Within r²SCAN, H on O's site in a stack of monoclinic HfO2(010) between W(110) electrodes (1.5 Å from the electrode's outer plane at interface 1, at a site bonded to 1 Hf + 2 W, 9.4×10¹³ per cm²) (remark: one site in one model; includes another atom's leaving its site) is found to have a number of electrons the electrode gains from the defect, from Bader analysis of 0.45, a H–W bond length, the shortest bond of the H atom of 1.85 Å and a Bader charge of the H atom of -0.58 e.